Calculated properties

* YInSi2O7 in C2: SCAN directionally averaged hole effective mass (harmonic mean) 2.455 m_0
* Rb2Au2IBr5 in P1: MS2 directionally averaged hole effective mass (harmonic mean) 0.218 m_0
* LaSc3Co4Te4 (lanthanum scandium cobalt telluride) in #215: PBEsol (remark: doubtful) directionally averaged hole effective mass (harmonic mean) 0.367 m_0
* hexagonal molybdenum ditelluride: rev-vdW-DF2 (remark: doubtful) directionally averaged hole effective mass (harmonic mean) 1.492 m_0
* AgInCl4 (silver indium chloride) in #12: PBE+D3(BJ) (remark: doubtful) directionally averaged hole effective mass (harmonic mean) 2.554 m_0
* NaLi3InVO6 in #1: PBE+U (remark: doubtful) directionally averaged hole effective mass (harmonic mean) 6.401 m_0
* HfSnO4 (hafnium tin oxide) in #115: PBEsol directionally averaged hole effective mass (harmonic mean) 1.707 m_0, highest Gamma-point phonon wavenumber of the calculated cell 731.4 1/cm
* BaLi2GeSe4 in I-42m: PBE directionally averaged hole effective mass (harmonic mean) 0.672 m_0
* CdPSe3 in R-3, sheet, 2 layers: LDA directionally averaged hole effective mass (harmonic mean) 0.553 m_0
* HfZrO4 (HZO) in #115: LDA (remark: doubtful) directionally averaged hole effective mass (harmonic mean) 1.710 m_0
* Zn4Te2SeS in #111: PBEsol directionally averaged hole effective mass (harmonic mean) 0.206 m_0, GH 27.19 GPa, polycrystalline Young's modulus (Hill) 70.77 GPa, highest Gamma-point phonon wavenumber of the calculated cell 268.6 1/cm, mixing enthalpy with respect to P-43m Zn4Se3S and P-43m Zn4Te3S 12.92 meV/atom, Poisson's ratio (Voigt–Reuss–Hill average) 0.301
* InGa5Se4S2 in #8, two-dimensional (2D) nanosheet, 2L: LDA directionally averaged hole effective mass (harmonic mean) 3.522 m_0
* Zn4SnSiO8 in #216: PBEsol+D3(BJ) (remark: doubtful) directionally averaged hole effective mass (harmonic mean) 2.337 m_0
* AuBr in P42/ncm, sheet, 4 layers: LDA (remark: doubtful) directionally averaged hole effective mass (harmonic mean) 0.693 m_0
* Ga4Ta3NbO16 (gallium tantalum niobium oxide) in #121: PBEsol directionally averaged hole effective mass (harmonic mean) 1.284 m_0, GH 52.88 GPa, polycrystalline Young's modulus (Hill) 144.7 GPa, highest Gamma-point phonon wavenumber of the calculated cell 932.1 1/cm, mixing enthalpy with respect to I-4m2 GaNbO4 and I-4m2 GaTaO4 0.222 meV/atom
* Mg4ZnO5 in Immm: PBEsol+D3(BJ) directionally averaged hole effective mass (harmonic mean) 2.117 m_0